Computed values

crystal  space group  system  functional  remark  result
wolframite-type GaTaO4  -  -  r2SCAN+D3(BJ)  -  average ε∞ 4.618; mean long-wavelength refractive index 2.149
ordered Rb0.5K0.5LiSe  #99  Bi substituting for Se (site 2 of 2), 1 out of 8  TASK  doubtful: the cells may be in different spin or electronic states, so their differences needn't come from the stated change  computed widest DOS gap near the Fermi level EF 3.676 eV; computed electronic gap between occupied and empty levels 0.000 eV
ordered Mn3Ge0.5Sn0.25Si0.25  #202  -  HISS  -  computed Eg 0.00 eV
Mg4CuIn  C2/c  -  GGA-PBEsol  -  formation energy -0.08 eV atom⁻¹
TiNi4  I4/m  (110) surface, 11.9 Å film  LDA  -  electron work function 4.80 eV
Ti2NbGe2  #127  (100) slab, 10.2 Å thick  HSE  -  computed Eg 0.00 eV
Sr2PdAuIn4  #38  -  HSE  -  electronic density of states near the Fermi level (within about 0.4 eV) 0.342 states/eV per atom
ordered Hf0.5Zr0.5Cl2Br2  #3  -  LDA  doubtful  directional harmonic mean hole mass ⟨1/mh*⟩⁻¹ 1.666 m0